Calculated properties

Calculations on Zr2Mo3WO16 [P1] with DFT (r2SCAN) yield an effective mass of electrons of 1.82 m_0. Calculations on WMoS2Se2 [P2/m] with rev-vdW-DF2 (remark: doubtful) yield an effective mass of electrons of 0.66 m_0. Calculations on a two-dimensional structure of AuI [C2/m] (1-layer) with rVV10 (remark: doubtful) yield an effective mass of electrons of 1.26 m_0. Calculations on W2S2SeTe [Cm] with rev-vdW-DF2 (remark: doubtful) yield an effective mass of electrons of 0.50 m_0. With mTASK, we obtain for a two-dimensional structure of ZrHf3S2Se6 [Pm] (1-layer) (remark: doubtful) an effective mass of electrons of 0.44 m_0. With rVV10, we obtain for CaS2O6 [R3] (remark: doubtful: two programs disagree under rVV10) an effective mass of electrons of 1.25 m_0. Calculations on InAl4As3Sb2 [Imm2] with DFT (r2SCAN) yield an effective mass of electrons of 0.14 m_0. Calculations on Cd4TeSe2S [Cm] with mBJ yield an effective mass of electrons of 0.18 m_0.